Simulation summary

[DSH] hexagonal GaInO₃, Re(Ga), 1 in every 6 substituted (remark: doubtful): theoretical widest gap near the Fermi level = 1.433 eV, net spin moment of the cell = 3.998 μB; vs experiment: undoped GaInO3 (β-Ga2O3 type, C2/m): band gap = 3.3 eV (approximate)